TPSS predicts that L12 NbRh₃ has a D(E) averaged from about 0.4 eV below to about 0.4 eV above EF of 0.613 states/eV per atom.